DFT results

rev-vdW-DF2 run on hexagonal NH4F finished: magnetic moment = 0.00 μB per atom
DFT-HSE06 run on Sc2SnTe4 (space group Pnma) finished: magnetic moment = 0.00 μB per atom